First-principles data

formula & system & functional & remark & result \\
\hline
amorphous HfO$_2$ on an amorphous SiO$_2$ substrate & Si atom (bonded to 4 O at 1.59 to 1.70 Å; 2.7 Å from the defect's centre; 1.6 Å into the amorphous SiO2 from the interface) at an O vacancy with added 2 H (charge +4; 0.3 Å into the amorphous HfO2 from the interface) in a stack & HSE06 ΔSCF & atoms' shifts narrowly missed their lab check; one small model of the interface; includes a wider rearrangement of the stack; an unsure alignment; the passivant doesn't stay bonded at the defect; the frozen core made Si's shifts 12% too large in test molecules & Si 2p chemical shift from the average binding energy in the bulk-like region of the amorphous SiO$_2$ in the absence of the defect 2.02 eV \\
SiO2 on the polar faces of GaN & added Si atom (bonded to 3 N at 1.69 to 1.72 Å; 1.3 Å into the GaN from the interface at the Ga face (0001) of GaN) at a Ga dangling bond (backed by three N) with Si in place of the Ga (charge +2; 1.3 Å into the GaN from the interface at the Ga face (0001) of GaN) in a stack & PBEsol ΔSCF on HSE06 geometries & atoms' shifts narrowly missed their lab check; one small model of the interface; the frozen core made Si's shifts 12% too large in test molecules; includes this model's interface dipole & Si 2p chemical shift from the average binding energy in the bulk-like region of the amorphous SiO$_2$ in the absence of the defect 0.66 eV; Si 2p initial-state shift with respect to the average binding energy in the interior of the amorphous SiO$_2$ without the defect 2.07 eV; Si 2p final-state shift, referenced to the mean peak position in the interior of the pristine amorphous SiO$_2$ -1.41 eV \\
4H-SiC & Al–Cl defect pair (Al$_{Si}$–Cl$_{C}$), 4H polytype, charge -2, on the C site with 4 Si at 1.88 to 1.90 Å and the Si site with 4 C at 1.88 to 1.89 Å, atom: Si with 3 C at 1.85 Å and 3 Si at 2.47 to 2.49 Å, 2.6 Å from the defect & PBEsol ΔSCF on r²SCAN geometries & such values missed their lab check; the frozen core may make Si's shifts 10 to 20% too large & silicon 2p core-electron binding energy minus its value at the same site in the defect-free lattice -1.57 eV; Si 2p BE shift referenced to the mean over Si sites in the pristine host -1.54 eV \\
Si$_4$O$_5$N$_2$ on (001)-oriented Si & Si atom (bonded to 1 S at 2.13 Å and 3 Si at 2.31 to 2.34 Å; bonded to the added S; 1.3 Å into the Si from the interface) at a Si dangling bond (backed by three Si, a model of the Pb1 centre) with added SH (charge 0; 0.4 Å into the Si from the interface) in a stack & HSE06 ΔSCF & atoms' shifts narrowly missed their lab check; one small model of the interface; the frozen core made Si's shifts 12% too large in test molecules & Si 2p binding energy shift with respect to the average in the interior of defect-free silicon 0.22 eV \\
SiO$_2$/strained-Si$_{0.75}$Ge$_{0.25}$(001) (in-plane lattice constant of Si) & Si atom (bonded to 4 O at 1.60 to 1.65 Å; 4.8 Å from the defect's centre; 3.0 Å into the amorphous SiO2 from the interface) at interstitial H (charge +1; 4.8 Å into the amorphous SiO2 from the interface) in a stack & PBEsol ΔSCF on HSE06 geometries & atoms' shifts narrowly missed their lab check; one small model of the interface; the alloy is an ordered stand-in; the frozen core made Si's shifts 12% too large in test molecules & change in the same atom's Si 2p binding energy on introducing the defect 0.62 eV; Si 2p core-level shift in the initial-state approximation, with respect to the same atom in the absence of the defect 0.64 eV; ΔE$_B$^final(Si 2p), screening term only, vs. the same atom without the defect -0.02 eV \\
Si3N4 on the polar faces of GaN & Si atom (bonded to 4 N at 1.68 to 1.96 Å; 2.4 Å from the defect's centre; 4.9 Å into the amorphous Si3N4 from the interface at the Ga face (0001) of GaN) at an N vacancy (charge +3; 3.7 Å into the amorphous Si3N4 from the interface at the Ga face (0001) of GaN) in a stack & r²SCAN ΔSCF on HSE06 geometries & atoms' shifts narrowly missed their lab check; one small model of the interface; includes a wider rearrangement of the stack; a bond of the stack has broken; a lower structure may be missing; the frozen core made Si's shifts 12% too large in test molecules & Si 2p chemical shift from the average binding energy in the bulk-like region of the amorphous Si$_3$N$_4$ in the absence of the defect 1.08 eV \\
HfO2/SiO2 on Si(001) & Si atom (bonded to 3 O at 1.61 to 1.62 Å and 1 Si at 2.31 Å; bonded to the added O; 0.2 Å into the Si from the Si/SiO2 interface at the channel's upper face) at interstitial O (charge 0; 0.8 Å into the Si from the Si/SiO2 interface at the channel's upper face) in a stack & PBEsol ΔSCF on HSE06 geometries & atoms' shifts narrowly missed their lab check; one small model of the interface; the frozen core made Si's shifts 12% too large in test molecules & change in the same atom's Si 2p binding energy on introducing the defect 0.42 eV; Si 2p core-level shift in the initial-state approximation, with respect to the same atom in the absence of the defect -0.04 eV; ΔE$_B$^final(Si 2p), screening term only, vs. the same atom without the defect 0.46 eV \\
pseudomorphic Si$_{0.5}$Ge$_{0.5}$/Si(001) & Si atom (bonded to 4 Si at 2.34 to 2.60 Å; 2.1 Å from the defect's centre; 7.7 Å into the Si0.5Ge0.5 from the other interface) at a Ge vacancy (charge -2; 7.8 Å into the Si0.5Ge0.5 from the interface) in a stack & HSE06 ΔSCF & atoms' shifts narrowly missed their lab check; one small model of the interface; the frozen core made Si's shifts 12% too large in test molecules & Si 2p XPS chemical shift relative to the average binding energy inside defect-free Si$_{0.5}$Ge$_{0.5}$ -0.78 eV \\
HfO2/SiO2 on Si0.5Ge0.5(001) strained to Si & Si atom (bonded to 1 F at 1.60 Å, 1 O at 1.62 Å, 1 Si at 2.32 Å and 1 Ge at 2.37 Å; bonded to the added F; 0.5 Å into the Si0.5Ge0.5 from the Si0.5Ge0.5/SiO2 interface at the channel's lower face) at a Si dangling bond (backed by one Ge, one O and one Si) with added F (charge 0; 0.2 Å into the amorphous SiO2 from the Si0.5Ge0.5/SiO2 interface at the channel's lower face) in a stack & PBEsol ΔSCF on HSE06 geometries & atoms' shifts narrowly missed their lab check; one small model of the interface; the alloy is an ordered stand-in; the frozen core made Si's shifts 12% too large in test molecules & change in the same atom's Si 2p binding energy on introducing the defect 0.76 eV; Si 2p core-level shift in the initial-state approximation, with respect to the same atom in the absence of the defect 0.62 eV; ΔE$_B$^final(Si 2p), screening term only, vs. the same atom without the defect 0.14 eV \\
SiO$_2$ on (110)-oriented Si & Si atom (bonded to 3 Si at 2.35 to 2.39 Å and 1 As at 2.45 Å; bonded to the added As; 0.9 Å into the Si from the interface) at a Si dangling bond (backed by two O and one Si) with As in place of the Si (charge 0; 1.5 Å into the amorphous SiO2 from the interface) in a stack & PBEsol ΔSCF on HSE06 geometries & atoms' shifts narrowly missed their lab check; one small model of the interface; the frozen core made Si's shifts 12% too large in test molecules & Si 2p binding energy shift with respect to the average in the interior of defect-free silicon -0.09 eV; initial-state component of the Si 2p binding-energy shift, referenced to the average peak position inside the pristine silicon -0.17 eV; contribution of final-state effects to ΔE$_B$(Si 2p), measured from the mean E$_B$ inside the Si without the defect 0.08 eV \\
beta-Si$_3$N$_4$ & Si–Ti defect pair (Si$_{N}$–Ti$_{Si}$), charge +1, on the N site with 3 Si at 1.73 Å, atom: Si with 1 N at 2.02 Å, 2 Si at 2.21 Å and 1 Ti at 2.43 Å, part of the defect & PBEsol ΔSCF on r²SCAN geometries & such values missed their lab check; the frozen core may make Si's shifts 10 to 20% too large & change in silicon 2p binding energy from its perfect-crystal value -2.12 eV \\
HfO$_2$/SiO$_2$ on Si$_{0.75}$Ge$_{0.25}$(001) pseudomorphically strained to Si & Si atom (bonded to 1 O at 1.64 Å, 1 P at 2.33 Å and 2 Si at 2.33 to 2.35 Å; bonded to the added P; 0.7 Å into the Si0.75Ge0.25 from the Si0.75Ge0.25/SiO2 interface at the channel's lower face) at a Si dangling bond (backed by two Ge and one Si) with P in place of the Si (charge 0; 0.5 Å into the Si0.75Ge0.25 from the Si0.75Ge0.25/SiO2 interface at the channel's lower face) in a stack & PBEsol ΔSCF on HSE06 geometries & atoms' shifts narrowly missed their lab check; one small model of the interface; the alloy is an ordered stand-in; the frozen core made Si's shifts 12% too large in test molecules & change in the same atom's Si 2p binding energy on introducing the defect 0.14 eV; Si 2p core-level shift in the initial-state approximation, with respect to the same atom in the absence of the defect 0.15 eV; ΔE$_B$^final(Si 2p), screening term only, vs. the same atom without the defect -0.01 eV \\
SiO2 on Si3N4 & Si atom (bonded to 1 O at 1.62 Å and 3 N at 1.75 to 1.77 Å; 3.6 Å from the defect's centre; 1.6 Å into the amorphous Si3N4 from the interface) at an N vacancy with added Cl (charge 0; 1.9 Å into the amorphous SiO2 from the interface) in a stack & PBEsol ΔSCF on HSE06 geometries & atoms' shifts narrowly missed their lab check; one small model of the interface; atoms move off their sites; the frozen core made Si's shifts 12% too large in test molecules & change in the same atom's Si 2p binding energy on introducing the defect 0.22 eV; Si 2p core-level shift in the initial-state approximation, with respect to the same atom in the absence of the defect 0.39 eV; ΔE$_B$^final(Si 2p), screening term only, vs. the same atom without the defect -0.17 eV \\
hexagonal La$_2$O$_3$ & Si–vacancy defect pair (Si$_{La}$–V$_{O}$), charge +1, on the O site with 4 La at 2.37 to 2.45 Å, atom: Si with 3 O at 1.71 to 1.74 Å, part of the defect & r²SCAN ΔSCF & such values missed their lab check; the frozen core may make Si's shifts 10 to 20% too large & Si 2p binding energy minus that of silicon substituting for lanthanum in charge state +1 -1.25 eV; initial-state Si 2p binding-energy shift with respect to the Si_La defect with charge +1 -0.50 eV; core-hole screening contribution to the Si 2p binding-energy shift with respect to substitutional Si_La with charge +1 -0.75 eV \\
amorphous SiO2 on amorphous InGaZnO4 & Si atom (bonded to 3 O at 1.58 to 1.69 Å and 1 F at 1.61 Å; bonded to the added F; 0.3 Å into the amorphous SiO2 from the interface) at an O vacancy with added H and F (charge +2; 0.3 Å into the amorphous InGaZnO4 from the interface) in a stack & HSE06 ΔSCF & atoms' shifts narrowly missed their lab check; one small model of the interface; includes a wider rearrangement of the stack; the frozen core made Si's shifts 12% too large in test molecules & Si 2p chemical shift from the average binding energy in the bulk-like region of the amorphous SiO$_2$ in the absence of the defect 0.99 eV \\
amorphous SiO2 between TiN(001) electrodes with 1.7 more O per nm² & Si atom (bonded to 2 O at 1.63 to 1.70 Å and 2 N at 1.64 to 1.76 Å; bonded to the added N; 2.1 Å into the amorphous SiO2 from the electrode's outer plane) at N on O's site (1.9 Å into the amorphous SiO2 from the electrode's outer plane) in a stack & r²SCAN ΔSCF & atoms' shifts narrowly missed their lab check; one small model of the interface; the frozen core made Si's shifts 12% too large in test molecules & change in the same atom's Si 2p binding energy on introducing the defect -1.01 eV \\